With r2SCAN meta-GGA, we obtain for the (011) surface of Sc3CS2 [Immm] (ending in half a plane of S over Sc) a workfunction of 3.98 eV.
Calculations on AgCd₂GaS₄(110) surface [#121] (AgGaS₂-terminated, with S beneath, from the bulk band edges) with r2SCAN meta-GGA yield an ionization potential (IP) of 6.13 eV.
Calculations on LuSeI [#59] with HSE06 hybrid DFT yield a calculated monolayer bandgap E_g of 3.16 eV.
With r2SCAN meta-GGA, we obtain for B8 barium oxide a Ba–O nearest-neighbor distance of 2.74 Å.